At the harmonic transition-state theory on RPBE//rev-vdW-DF2 level, the decomposition of adsorbed cyclic CH(O)CHCHCHCH to adsorbed cyclopentadienyl and adsorbed atomic oxygen on the (211) surface of rhodium shows a log10(kf/s⁻¹) at 200 °C of 4.7, a log10(kf/s⁻¹) at 300 °C of 6.2, a log10(kf/s⁻¹) at 400 °C of 7.2 and a log10 of the backward rate constant in site⁻¹ s⁻¹ at 300 °C and unit coverages of -2.8.
According to r²SCAN+rVV10, Sn_3 on Ru(0001)-(2×2)-O (0.25 ML, hcp sites) (lowest total energy among the structures sampled, no cluster-surface reaction) (remark: this method missed its lab check; the slab's magnetism may be an artefact) has an energy gain per atom on clustering of isolated adatoms (positive if clustering is favorable) of 0.11 eV, a detachment energy of one atom to an isolated adatom of 0.40 eV and a per-atom atomisation energy of the adsorbed cluster into gas-phase atoms, leaving the clean slab of 4.37 eV.